At the DFT-r2SCAN level, BaLaPd₈B₂ (P6/mmm, No. 191) shows an electrons per atom (filled shells, Ba 5p) of 5.9, a band centre from the Fermi level (filled shells, Ba 5p) of -13.17 eV, an electrons per atom (filled shells, La 5d) of 1.9, a band centre from the Fermi level (filled shells, La 5d) of -3.76 eV, an electrons per atom (filled shells, La 4f) of 0.2 and a band centre from the Fermi level (filled shells, La 4f) of -2.93 eV. According to r2SCAN+U, AgCu₂F₆ (P2₁/c, No. 14) has a nearest neighbours (Cu–F) of 1.91 Å and a nearest neighbours (Ag–F) of 2.08 Å. At the DFT-r2SCAN level, LaPt₅Sb (R3̄, No. 148) (remark: elastically unstable) shows an elastic constant (C11) of 219 GPa, an elastic constant (C12) of 189 GPa, an elastic constant (C13) of 112 GPa, an elastic constant (C33) of 323 GPa, an elastic constant (C44) of 9.7 GPa and an elastic constant (C14) of 25.7 GPa. At the DFT-r2SCAN level, Na₄ScU₃N₈ (R3̄m, No. 166) shows an electrons per atom (filled shells, N 2p) of 3.9 and a band centre from the valence band top (filled shells, N 2p) of -2.97 eV.